First-principles data

Task: estimate the PBEsol result for VTiN (P3m1).
Answer: density of states N(E) averaged over approximately EF ± 0.2 eV 0.419 states/eV per atom, ⟨vF⟩ 2.166 10⁵ m/s, polycrystalline shear modulus in the Voigt-Reuss-Hill approximation 125.6 GPa, modulus of elasticity (Hill average) 317.9 GPa, C11 444.4 GPa and C12 125.5 GPa

Q: What does PET-OMat-S (machine-learned potential) give for ZrHgCu₂Se₂Te₂ (Fmm2) (+1% (100) biaxial strain) (remark: without LO-TO splitting)?
A: The highest phonon wavenumber at q = 0 (without LO–TO splitting) is 242 1/cm.